First-principles data

r²SCAN+rVV10 run on amorphous 76.5HfO2·16.7Al2O3·6.8La2O3 (remark: a learned potential made the glass; this method failed its lab check; its conductivities tend to be low) finished: Allen–Feldman κ at 600 K = 0.973 W/(m·K)
r²SCAN+rVV10 run on amorphous 67.3Ta2O5·14.5Al2O3·18.2ZrO2 (remark: a learned potential made the glass) finished: density ρ = 6.77 g/cc
r2SCAN run on amorphous Fe69Ta10Si16P5 (remark: a learned potential made the glass) finished: density ρ = 8.31 g/cc
r²SCAN+rVV10 run on amorphous As28Ge8Te40Se24 (remark: a learned potential made the glass; this method failed its lab check; its conductivities tend to be low) finished: Allen–Feldman κ at 600 K = 0.130 W/(m·K)
r²SCAN+rVV10 run on amorphous Si55N8H37 (2.264 g/cc) (remark: a learned potential made the glass) finished: harmonic heat capacity at 500 K = 1.10 J/g·K, harmonic heat capacity at 600 K = 1.16 J/g·K
r²SCAN+rVV10 run on amorphous 60La2O3·40Ta2O5 (remark: a learned potential made the glass) finished: ⟨Z*⟩ of La = 4.25 e, ⟨Z*⟩ of O = -2.46 e, ⟨Z*⟩ of Ta = 5.39 e
r²SCAN+rVV10 run on amorphous Ge47As16Se37 (remark: a learned potential made the glass) finished: ⟨Z*⟩ of As = -0.62 e, ⟨Z*⟩ of Ge = 1.73 e, ⟨Z*⟩ of Se = -1.98 e
r2SCAN run on amorphous Ti46Ta15Zr15P24 (remark: a learned potential made the glass; this method failed its lab check) finished: total thermal conductivity k (100 K) = 1.61 W/(m·K), total thermal conductivity k (150 K) = 2.29 W/(m·K), total thermal conductivity k (200 K) = 2.95 W/(m·K), total thermal conductivity k (250 K) = 3.59 W/(m·K), total thermal conductivity k (400 K) = 5.50 W/(m·K), total thermal conductivity k (500 K) = 6.80 W/(m·K)